Computed values

We ran PBEsol ΔSCF on r²SCAN+rVV10 geometries on an F atom (in C4HF6; bonded to C; F-C 1.36 Å; one of 3 alike) of reacted hexafluorobutadiene (turned into C4HF6 (with H from the slab, on Hf and O)) on hydroxylated m-HfO2(001) at a bridging OH coverage of 7.6 nm⁻² (areal coverage of 0.95 per square nanometer) (remark: not checked against measurements; other products may be lower) and found that its core-level F 1s binding-energy shift relative to F bonded to C in gaseous C4F6, a mean over 6 such atoms is -1.79 eV.